crystal; system; functional; remark; free-surface segregation energy from a substitutional site in bulk Al3Sc (negative if bound) (solute on the Al3Sc fracture surface) [eV]
Ti substituting for Sc at the coincidence interface of Al3Sc(111) with N-terminated TiN(111); one solute atom per 0.87 nm², matched at 1:4 surface cells, rotated by 0°, TiN strained by -3.4% and -3.4%; r²SCAN; "not checked against measurements; an idealized interface, with no sites tried inside the TiN; the conductor would break within itself first"; -0.25